film of CrSBr (001) on Si (100) / r2SCAN+rVV10 / work of interfacial separation 0.267 J m⁻² / shortest nearest-neighbour distance across the interface 3.27 Å / interface dipole barrier 0.807 eV
film of AuSn₄ (110) on BeTe (110) / r2SCAN+rVV10 / shortest nearest-neighbour distance across the interface 2.36 Å / interface dipole barrier -0.203 eV
FeAs₂ (101)/Ba₃P₄ (110) interface / r2SCAN+rVV10 with HSE06 band edges / ΔEv (FeAs₂ relative to Ba₃P₄) 0.000191 eV / ΔEc (FeAs₂ relative to Ba₃P₄) 0.253 eV
platinum containing dissolved aluminum at 550 kelvin / r2SCAN meta-GGA / free energy change per solute atom on segregation from the bulk to grain boundaries -0.030 eV / segregation energy at the most favorable site -0.358 eV / volume increase per atom of solute in solid solution -2.00 Å3
Fm-3m Al(111) on Fm-3m ZrC(100) / r2SCAN+rVV10 / work of interfacial separation 2.15 J m⁻² / shortest nearest-neighbour distance across the interface 2.05 Å / contact potential difference Φ(Al) − Φ(ZrC) -0.0492 eV
monolayer WS2 on NiTe2 / r2SCAN+rVV10 / rigid work of separation 0.299 J m⁻² / equilibrium interlayer distance deq 3.49 Å / contact work function 4.66 eV / ΔE_vac on adding the sheet 0.0114 eV
In₂S₃ (001)/CdO (100) interface / r2SCAN+rVV10 with HSE06 band edges / ΔEv (In₂S₃ relative to CdO) 0.397 eV / ΔEc (In₂S₃ relative to CdO) 1.45 eV
LaOI on GaTe / r2SCAN+rVV10 with HSE06 band edges / ΔEc (LaOI relative to GaTe) 1.02 eV
interface of In₀.₂₅Ga₀.₇₅As with In₀.₃₇₅Ga₀.₆₂₅As, pseudomorphic on In₀.₃₁₂₅Ga₀.₆₈₇₅As(001) / HSE06 + spin-orbit coupling / ΔEc (In₀.₃₇₅Ga₀.₆₂₅As relative to In₀.₂₅Ga₀.₇₅As) -0.0678 eV / ΔEv (In₀.₂₅Ga₀.₇₅As relative to In₀.₃₇₅Ga₀.₆₂₅As) -0.00509 eV / calculated Eg(In₀.₂₅Ga₀.₇₅As) 0.829 eV / calculated Eg(In₀.₃₇₅Ga₀.₆₂₅As) 0.756 eV
film of NbSe₂ (0001) on Si (111) / r2SCAN+rVV10 / shortest nearest-neighbour distance across the interface 2.34 Å
V₆Si₅ (110) on a HfGeO₄ (103) substrate / r2SCAN+rVV10 with HSE06 band edges (remark: this method failed a lab check: a barrier's change between two metals on one substrate) / Ec − EF at the interface 2.42 eV / EF − Ev at the interface 3.82 eV
TiGe2 on Ge(111) / r2SCAN with HSE06 band edges / Ec − EF at the interface 0.603 eV / EF − Ev at the interface 0.0501 eV
film of Mo₃Ga (100) on AlF₃ (011̄2) / r2SCAN+rVV10 / shortest nearest-neighbour distance across the interface 2.26 Å / interface dipole barrier 0.0546 eV
Ta/ZnTe (001) stack / r2SCAN meta-GGA / interface energy 0.848 J m⁻²
Cu₃Au (111)/TeO₂ (101) / r2SCAN+rVV10 / interlayer distance at the interface 2.21 Å
monolayer arsenene on Cu(110) / r2SCAN+rVV10 with HSE06 band edges (remark: this method failed a lab check: a barrier's change between two contacts, against spectra) / Ec − EF at the interface 0.591 eV / EF − Ev at the interface 1.51 eV
KBa₃N (P6₃/mmc, No. 194) / r2SCAN meta-GGA / first-step magnesium uptake by weight of starting material 7.8 %
bilayer MnAs2Te4 / r2SCAN+rVV10 / out-of-plane interlayer force constant per unit area 31.3 GPa/nm / shear stiffness per unit area 14.7 GPa/nm / vertical distance between the layers' facing surface atoms 3.16 Å
film of CaCl₂ (010) on LaCuOS (101), coincidence cell 2 / r2SCAN+rVV10 / work of interfacial separation 0.906 J m⁻² / shortest nearest-neighbour distance across the interface 2.26 Å / interface dipole barrier 0.615 eV
BaSb₂O₆ (112̄0)/SnO₂ (101) interface / r2SCAN+rVV10 with HSE06 band edges / ΔEv (BaSb₂O₆ relative to SnO₂) -1.00 eV / ΔEc (BaSb₂O₆ relative to SnO₂) 1.01 eV
interface of In₀.₂₅Ga₀.₇₅N with In₀.₀₆₂₅Al₀.₃₁₂₅Ga₀.₆₂₅N, pseudomorphic on Al₀.₀₆₂₅Ga₀.₉₃₇₅N(101̄0) / HSE06 + spin-orbit coupling (remark: this method failed a lab check: barrier for holes) / ΔEv (In₀.₂₅Ga₀.₇₅N relative to In₀.₀₆₂₅Al₀.₃₁₂₅Ga₀.₆₂₅N) 0.261 eV
interface of β-Al₀.₇₅Ga₁.₂₅O₃ with β-Al₀.₅In₀.₂₅Ga₁.₂₅O₃, pseudomorphic on β-Al₀.₅In₀.₂₅Ga₁.₂₅O₃(2̄01) / a dielectric-dependent hybrid + spin-orbit coupling (remark: this method failed a lab check: barrier for holes) / ΔEv (β-Al₀.₇₅Ga₁.₂₅O₃ relative to β-Al₀.₅In₀.₂₅Ga₁.₂₅O₃) -0.248 eV
monolayer HfS2 on Nb(110) / r2SCAN+rVV10 with HSE06 band edges (remark: the sheet didn't stay whole; this method failed a lab check: a barrier's change between two contacts, against spectra) / Ec − EF at the interface 0.492 eV / EF − Ev at the interface 1.56 eV
Nd₂O₃ (011̄1)/WSe₂ (0001) interface, coincidence cell 2 / r2SCAN+rVV10 with HSE06 band edges (remark: 4f levels left out) / ΔEv (Nd₂O₃ relative to WSe₂) -1.38 eV / ΔEc (Nd₂O₃ relative to WSe₂) 2.47 eV